melt-quenched amorphous InGaZnO4 (quench rate 3 K/ps), O atom (bonded to 2 In, 1 Ga and 1 Zn; 2.86 Å from the defect) at interstitial H (charge -1; as H on metal; nearest metals In at 1.9 Å, In at 2.0 Å, Ga at 2.7 Å, Ga at 2.8 Å and Zn at 3.0 Å) by LAK on r²SCAN geometries (remark: such values missed their lab check; a learned potential made the glass; usually not the lowest form at this charge) → ¹⁷O QCC (C_Q) 1.73 MHz